Computed values

MgZnSnO4 [Imma], holes
functional: HSE06 + spin-orbit coupling
Seebeck coefficient at 900 K (doping 1e+18 per cm³): 884 μV/K
Seebeck coefficient at 900 K (doping 1e+19 per cm³): 685 μV/K
Seebeck coefficient at 900 K (doping 1e+20 per cm³): 487 μV/K
Seebeck coefficient at 900 K (doping 1e+21 per cm³): 292 μV/K

Sb2Te5 [C2/m], electrons
functional: HSE06 + spin-orbit coupling
Seebeck coefficient at 900 K (doping 1e+21 per cm³): -92 μV/K

LuN [Fm-3m], holes
functional: HSE06 + spin-orbit coupling
Seebeck coefficient at 900 K (doping 1e+18 per cm³): 264 μV/K
Seebeck coefficient at 900 K (doping 1e+19 per cm³): 427 μV/K
Seebeck coefficient at 900 K (doping 1e+20 per cm³): 247 μV/K
Seebeck coefficient at 900 K (doping 1e+21 per cm³): 105 μV/K

β-gallium selenide, hole carriers
functional: HSE06 + spin-orbit coupling
Seebeck coefficient at 900 K (doping 1e+21 per cm³): 58 μV/K

NaNbSe2 [P63/mmc], conduction electrons
functional: r2SCAN + spin-orbit coupling
remark: The undoped crystal's own electrons and holes change the coefficient by 10 μV/K or more up to 10¹⁸ per cm³ at 600 K and up to 10¹⁹ at 900 K, and the second set's often at heavier doping and lower temperature too. Those values hang on the gap, and on giving electrons and holes the same relaxation time. r2SCAN usually makes a gap too narrow. HSE06 gives these bands a gap of 0.97 eV
Seebeck coefficient at 900 K (doping 1e+18 per cm³): -173 μV/K

magnesium metavanadate (MgV2O6) [C2/c], hole carriers
functional: HSE06 + spin-orbit coupling
Seebeck coefficient at 900 K (doping 1e+18 per cm³): 829 μV/K
Seebeck coefficient at 900 K (doping 1e+19 per cm³): 631 μV/K
Seebeck coefficient at 900 K (doping 1e+20 per cm³): 433 μV/K
Seebeck coefficient at 900 K (doping 1e+21 per cm³): 239 μV/K

paraguanajuatite (bismuth selenide), hole carriers
functional: r2SCAN + spin-orbit coupling
remark: The undoped crystal's own electrons and holes change the coefficient by 10 μV/K or more up to 10¹⁸ per cm³ at 300 K, up to 10¹⁹ at 600 K and up to 10²⁰ at 900 K, and the second set's often at heavier doping and lower temperature too. Those values, of which some even have their sign reversed, hang on the gap, and on giving electrons and holes the same relaxation time. r2SCAN usually makes a gap too narrow. HSE06 gives these bands a gap of 0.09 eV
Seebeck coefficient at 900 K (doping 1e+18 per cm³): -11 μV/K
Seebeck coefficient at 900 K (doping 1e+19 per cm³): 42 μV/K

SnTe [Pnma], holes
functional: r2SCAN + spin-orbit coupling
remark: The undoped crystal's own electrons and holes change the coefficient by 10 μV/K or more up to 10¹⁸ per cm³ at 300 K, up to 10¹⁹ at 600 K and up to 10²⁰ at 900 K, and the second set's often at heavier doping and lower temperature too. Those values, of which some even have their sign reversed, hang on the gap, and on giving electrons and holes the same relaxation time. r2SCAN usually makes a gap too narrow. HSE06 gives these bands a gap of 0.37 eV
Seebeck coefficient at 900 K (doping 1e+19 per cm³): 8 μV/K

TiCoRuAl [F-43m], hole carriers
functional: HSE06 + spin-orbit coupling
Seebeck coefficient at 900 K (doping 1e+18 per cm³): 209 μV/K
Seebeck coefficient at 900 K (doping 1e+19 per cm³): 415 μV/K
Seebeck coefficient at 900 K (doping 1e+20 per cm³): 257 μV/K
Seebeck coefficient at 900 K (doping 1e+21 per cm³): 109 μV/K

In4Sb2S9 [P-3c1], conduction electrons
functional: HSE06 + spin-orbit coupling
Seebeck coefficient at 900 K (doping 1e+18 per cm³): -706 μV/K
Seebeck coefficient at 900 K (doping 1e+19 per cm³): -510 μV/K
Seebeck coefficient at 900 K (doping 1e+20 per cm³): -313 μV/K
Seebeck coefficient at 900 K (doping 1e+21 per cm³): -126 μV/K

MgZn4Se5 [P3m1], conduction electrons
functional: HSE06 + spin-orbit coupling
Seebeck coefficient at 900 K (doping 1e+18 per cm³): -389 μV/K
Seebeck coefficient at 900 K (doping 1e+19 per cm³): -201 μV/K
Seebeck coefficient at 900 K (doping 1e+20 per cm³): -71 μV/K

27R-silicon carbide, conduction electrons
functional: HSE06 + spin-orbit coupling
Seebeck coefficient at 900 K (doping 1e+18 per cm³): -606 μV/K
Seebeck coefficient at 900 K (doping 1e+19 per cm³): -408 μV/K
Seebeck coefficient at 900 K (doping 1e+20 per cm³): -214 μV/K
Seebeck coefficient at 900 K (doping 1e+21 per cm³): -88 μV/K

Ca2YBiO6 [R3], hole carriers
functional: HSE06 + spin-orbit coupling
remark: The holes are so heavy that they may hop rather than move in bands, which the calculation assumes
Seebeck coefficient at 900 K (doping 1e+18 per cm³): 914 μV/K
Seebeck coefficient at 900 K (doping 1e+19 per cm³): 716 μV/K
Seebeck coefficient at 900 K (doping 1e+20 per cm³): 518 μV/K
Seebeck coefficient at 900 K (doping 1e+21 per cm³): 319 μV/K

SrIn2N2 [P63/mmc], electrons
functional: r2SCAN + spin-orbit coupling
remark: The undoped crystal's own electrons and holes change the coefficient by 10 μV/K or more up to 10¹⁸ per cm³ at 900 K, and the second set's often at heavier doping and lower temperature too. Those values hang on the gap, and on giving electrons and holes the same relaxation time. r2SCAN usually makes a gap too narrow. HSE06 gives these bands a gap of 1.12 eV
Seebeck coefficient at 900 K (doping 1e+20 per cm³): -70 μV/K

HfP2 [Pnma], electrons
functional: HSE06 + spin-orbit coupling
Seebeck coefficient at 900 K (doping 1e+18 per cm³): 1 μV/K

CsC2N5 [C2/c], holes
functional: HSE06 + spin-orbit coupling
remark: The holes are so heavy that they may hop rather than move in bands, which the calculation assumes
Seebeck coefficient at 900 K (doping 1e+18 per cm³): 790 μV/K
Seebeck coefficient at 900 K (doping 1e+19 per cm³): 591 μV/K
Seebeck coefficient at 900 K (doping 1e+20 per cm³): 392 μV/K
Seebeck coefficient at 900 K (doping 1e+21 per cm³): 187 μV/K

PdGeS3 [C2/m], hole carriers
functional: HSE06 + spin-orbit coupling
Seebeck coefficient at 900 K (doping 1e+18 per cm³): 705 μV/K
Seebeck coefficient at 900 K (doping 1e+19 per cm³): 507 μV/K
Seebeck coefficient at 900 K (doping 1e+20 per cm³): 314 μV/K
Seebeck coefficient at 900 K (doping 1e+21 per cm³): 158 μV/K

SbTe [P-3m1], hole carriers
functional: r2SCAN + spin-orbit coupling
remark: The undoped crystal's own electrons and holes change the coefficient by 10 μV/K or more up to 10¹⁹ per cm³ at 300 K, up to 10²⁰ at 600 K and up to 10²⁰ at 900 K, and the second set's often at heavier doping and lower temperature too. Those values hang on the overlap, and on giving electrons and holes the same relaxation time. r2SCAN can close a real gap. HSE06 gives these bands no gap
Seebeck coefficient at 900 K (doping 1e+20 per cm³): 64 μV/K
Seebeck coefficient at 900 K (doping 1e+21 per cm³): 58 μV/K

HfFeIrAl [F-43m], hole carriers
functional: HSE06 + spin-orbit coupling
Seebeck coefficient at 900 K (doping 1e+18 per cm³): 596 μV/K
Seebeck coefficient at 900 K (doping 1e+19 per cm³): 401 μV/K
Seebeck coefficient at 900 K (doping 1e+20 per cm³): 215 μV/K
Seebeck coefficient at 900 K (doping 1e+21 per cm³): 101 μV/K

Cu4In3AlSe8 [P1], hole carriers
functional: r2SCAN + spin-orbit coupling
remark: The undoped crystal's own electrons and holes change the coefficient by 10 μV/K or more up to 10¹⁹ per cm³ at 600 K and up to 10²⁰ at 900 K, and the second set's often at heavier doping and lower temperature too. Those values, of which some even have their sign reversed, hang on the gap, and on giving electrons and holes the same relaxation time. r2SCAN usually makes a gap too narrow. HSE06 gives these bands a gap of 1.01 eV
Seebeck coefficient at 900 K (doping 1e+19 per cm³): 26 μV/K

Ni2W(CN)8 [I4/mcm], hole carriers
functional: r2SCAN + spin-orbit coupling
remark: The undoped crystal's own electrons and holes change the coefficient by 10 μV/K or more up to 10¹⁸ per cm³ at 900 K, and the second set's often at heavier doping and lower temperature too. Those values hang on the gap, and on giving electrons and holes the same relaxation time. r2SCAN usually makes a gap too narrow
Seebeck coefficient at 900 K (doping 1e+21 per cm³): 81 μV/K

Ca6GeO8 [Fm-3m], hole carriers
functional: HSE06 + spin-orbit coupling
Seebeck coefficient at 900 K (doping 1e+18 per cm³): 858 μV/K
Seebeck coefficient at 900 K (doping 1e+19 per cm³): 659 μV/K
Seebeck coefficient at 900 K (doping 1e+20 per cm³): 461 μV/K
Seebeck coefficient at 900 K (doping 1e+21 per cm³): 262 μV/K

Au3NbTe4 [P-43m], electrons
functional: HSE06 + spin-orbit coupling
Seebeck coefficient at 900 K (doping 1e+18 per cm³): -808 μV/K
Seebeck coefficient at 900 K (doping 1e+19 per cm³): -621 μV/K
Seebeck coefficient at 900 K (doping 1e+20 per cm³): -423 μV/K
Seebeck coefficient at 900 K (doping 1e+21 per cm³): -223 μV/K

Bi3SbTe6 [R-3m], hole carriers
functional: HSE06 + spin-orbit coupling
Seebeck coefficient at 900 K (doping 1e+18 per cm³): 14 μV/K